DFT results

[HSE06+D3] Ga7AlTeSe7 in P3m1, -1% uniaxial strain along [1-100]: mean transverse strain = 0.260 %
[r2SCAN] CaPt2AlSn in P4/nmm, +1% uniaxial strain along [110]: mean transverse strain = -0.455 %